First-principles data

compound	system	method	result
gallium(III) nitride	Rh substituting for Ga, +1 charge state, S = 1/2, symmetry close to C1	HSE06 hybrid DFT	net spin magnetization summed over all Ga sites 0.04 electrons; net spin magnetization summed over all N sites 0.39 electrons; net spin magnetization summed over all Rh sites 0.57 electrons
gallium(III) phosphide	defect pair of N substituting for P and the Ga vacancy, defect charge -1, total spin 1, approximate point group C3v	HSE06 hybrid DFT	net spin magnetization summed over all Ga sites 0.17 electrons; net spin magnetization summed over all N sites 0.00 electrons; net spin magnetization summed over all P sites 1.83 electrons